Within r2SCAN+rVV10, the (101) surface of Al2TeSe2 [I41md] (ending in Se over Te and 2 Al and, on the other side, ending in Te over Al) is found to have an averaged surface energy E_surf of 0.78 J m⁻² and a mean surface stress (f_xx + f_yy)/2 (tension positive) of -0.1 N/m. The (001) facet of Mo3Tb2Si4 [P2_1/c, #14] (terminated by Mo over Tb and, on the other side, terminated by Tb over 2 Si) was studied in r2SCAN, where its averaged surface energy E_surf equals 2.19 J m⁻² and its mean surface stress (f_xx + f_yy)/2 (tension positive) equals 2.2 N/m. The (001) facet of CrRbI3 [C2/c, #15] (terminated by I over Cr and, on the other side, terminated by Rb over 2 I) was studied in r2SCAN+U+rVV10, where its averaged surface energy E_surf equals 0.28 J m⁻², its unoccupied surface-state position below the conduction band edge equals 0.20 eV and its mean surface stress (f_xx + f_yy)/2 (tension positive) equals 0.1 N/m. Within r2SCAN, the (001) facet of TiZrSr2O6 [I4/m, #87] (terminated by Sr2O2 over ZrTiO4 and, on the other side, terminated by ZrTiO4 over Sr2O2) is found to have an averaged surface energy E_surf of 1.22 J m⁻², an occupied surface-state energy relative to the VBM of 0.99 eV and a mean surface stress (f_xx + f_yy)/2 (tension positive) of 1.3 N/m. The (111) surface of CsCl-type RuSi [Pm-3m] (ending in Ru over Si and, on the other side, ending in Si over Ru) was studied in r2SCAN, where its averaged surface energy E_surf equals 2.14 J m⁻² and its mean surface stress (f_xx + f_yy)/2 (tension positive) equals 4.2 N/m. Within r2SCAN, the (100) facet of alpha′-CoFe (terminated by Fe over Co and, on the other side, terminated by Co over Fe) is found to have an averaged surface energy E_surf of 2.97 J m⁻² and a mean surface stress (f_xx + f_yy)/2 (tension positive) of 2.4 N/m. The (001) surface of MAB phase Mn2AlB2 [Cmmm] (ending in AlB2 over 2 Mn and, on the other side, ending in 2 Mn over AlB2) was studied in r2SCAN, where its averaged surface energy E_surf equals 2.62 J m⁻² and its mean surface stress (f_xx + f_yy)/2 (tension positive) equals 1.0 N/m. Within r2SCAN, the (0001) facet of Ni2La2GeSi [P-6m2, #187] (terminated by La over NiSi and, on the other side, terminated by NiGe over La) is found to have an averaged surface energy E_surf of 1.43 J m⁻² and a mean surface stress (f_xx + f_yy)/2 (tension positive) of 0.7 N/m. Within r2SCAN, the (001) facet of CoLaGe3 [I4mm, #107] (terminated by 2 Ge over Co and, on the other side, terminated by Ge over La) is found to have an averaged surface energy E_surf of 1.44 J m⁻² and a mean surface stress (f_xx + f_yy)/2 (tension positive) of 0.7 N/m. The (001) facet of C24H24Cl6Cu2N4O8 [P-1, #2] (terminated by H (out of CuO2H3) over C, N, H (out of CH), CCl, half a plane of H and N and, on the other side, terminated by half a plane of H over H, C (out of CH), OH, C, CuO2H2 (out of CuO2H3) and O) was studied in r2SCAN+rVV10, where its averaged surface energy E_surf equals 0.22 J m⁻² and its mean surface stress (f_xx + f_yy)/2 (tension positive) equals 0.0 N/m. The (110) surface of IrAs3 [Im-3] (ending in 2 As over Ir2As2 and, on the other side, ending in As over 2 As) was studied in r2SCAN, where its averaged surface energy E_surf equals 1.42 J m⁻², its unoccupied surface-state position below the conduction band edge equals 0.85 eV and its mean surface stress (f_xx + f_yy)/2 (tension positive) equals -0.2 N/m. Within r2SCAN+rVV10, the (101) surface of KEuCu2Te4 [P4mm] (ending in Te over KEu and, on the other side, ending in Cu over Te) is found to have an averaged surface energy E_surf of 0.48 J m⁻² and a mean surface stress (f_xx + f_yy)/2 (tension positive) of 0.6 N/m.